Simulation summary

DFT (LDA) run on ordered Cd0.5Zn0.5O [P3m1], indium-on-cadmium substitution (site 2 of 3), dopant: In, 11.1% finished: calculated gap between filled and empty levels = 0.000 eV
DFT-r2SCAN run on TiNb3C2As2 [P3m1], (11-20) surface, 8.2 Å film finished: work function = 4.12 eV
WC run on Zr2Ru3NiGe3 [Amm2] finished: calculated band gap = 0.00 eV
PBEsol0 run on Sb4S3SeTe2 [R3m] finished: calculated widest gap near the Fermi level = 0.744 eV, calculated gap between filled and empty levels = 0.744 eV
DFT-HSE06 run on SrHf2N3 [Immm], neutral vacancy on the nitrogen sublattice (4-fold site), periodic cell with 30 atoms finished: density of states within about 0.4 eV of the Fermi level = 0.232 states/eV per atom
DFT (LDA) run on Y3Rh2AuZn3 [P31m] finished: density of states within about 0.4 eV of the Fermi level = 0.580 states/eV per atom
DFT (LDA) run on Ta2Nb2C5 [Cm] (remark: doubtful: it includes the strain energy of another functional's geometry) finished: formation energy = -0.10 eV per atom
DFT-HSE06 run on SrS2(010) surface [C2/c], 11.2 Å slab finished: surface energy = 0.72 J/m²
HSE12 run on Ag3CdHg2P3S12 [C2] finished: calculated band gap = 2.98 eV
PBEsol+DMFT run on TiBr2I [Ama2] finished: largest lasting moment of a d shell in the paramagnet = 0.650 μB, largest instantaneous moment of a d shell = 1.496 μB, mass enhancement of the quasiparticles = 1.691
vdW-DF-cx run on HfIrCuAl [F-43m], (110) surface, 11.0 Å film finished: work function = 3.93 eV
HISS run on TaNiSi [P-62m] finished: calculated band gap = 0.00 eV